DFT results

PBEsol run on Sn substituting for Al at the Σ5 (310)[001] symmetric tilt grain boundary in θ-CuAl2, GB solute coverage = 1.1 atoms nm⁻² (remark: not checked against measurements; may include another fault beside the boundary) finished: segregation energy from the same sort of site in bulk CuAl2 (negative if bound) (most stable site) = -0.25 eV